{"compound": "Sr₂MnWO₆", "space_group": "No. 12", "method": "r2SCAN+U", "Vzz(Sr) [×10²¹ V/m²]": -3.97, "Sr quadrupolar asymmetry parameter ηQ": 0.53, "Sr quadrupolar coupling magnitude [MHz]": 29.3, "highest NQR transition frequency for Sr [MHz]": 4.77, "Vzz(Mn) [×10²¹ V/m²]": -0.75, "Mn quadrupolar asymmetry parameter ηQ": 0.58}
{"compound": "KCa₂TcN₄", "space_group": "No. 31", "method": "r²SCAN", "Vzz(K) [×10²¹ V/m²]": 1.25, "K quadrupolar asymmetry parameter ηQ": 0.60, "K quadrupolar coupling magnitude [MHz]": 1.82, "highest NQR transition frequency for K [MHz]": 0.962, "Vzz(Ca) [×10²¹ V/m²]": -3.66, "Ca quadrupolar asymmetry parameter ηQ": 0.30}
{"compound": "Na₂TlNbBr₈", "space_group": "No. 2", "method": "r2SCAN+rVV10", "Vzz(Na) [×10²¹ V/m²]": 0.73, "Na quadrupolar asymmetry parameter ηQ": 0.55, "Na quadrupolar coupling magnitude [MHz]": 1.83, "highest NQR transition frequency for Na [MHz]": 0.962, "Vzz(Tl) [×10²¹ V/m²]": -20.3, "Tl quadrupolar asymmetry parameter ηQ": 0.48}
{"compound": "Ba₂MgUS₆", "space_group": "No. 14", "method": "r2SCAN+rVV10", "Vzz(Ba) [×10²¹ V/m²]": 3.94, "Ba quadrupolar asymmetry parameter ηQ": 0.98, "Ba quadrupolar coupling magnitude [MHz]": 22.5, "highest NQR transition frequency for Ba [MHz]": 12.9, "Vzz(Mg) [×10²¹ V/m²]": 0.094, "Mg quadrupolar asymmetry parameter ηQ": 0.52}